Simulation summary

Si on C's site near the interface of SiO2 on 4H-SiC(1-100), 1.9 Å into the 4H-SiC from interface 1, at a site bonded to 4 Si | HISS (remark: one site in one model; the same calculation in HSE06 missed its lab check) | ε(+1/0) − E$_{VBM}$, 4H-SiC 0.43 eV